{"formula": "Cu2Ca2AsSb", "sg": "Amm2", "xc": "r²SCAN", "lattice constant a [angstrom]": 8.093, "cell parameter along the b axis [angstrom]": 4.305, "unit-cell edge length c [angstrom]": 7.455, "mass density [g/cc]": 5.164, "⟨dNN⟩ [angstrom]": 2.708, "average bond length from Sb to its 3 closest atoms [angstrom]": 2.485}